Pd₉AlSn₂ in P-3m1, trigonal by WC (remark: doubtful: it includes the strain energy of another functional's geometry) => energy relative to the composition-weighted average of Pd₃Sn and Pd₃Al in their Pm-3m forms 15.28 meV per atom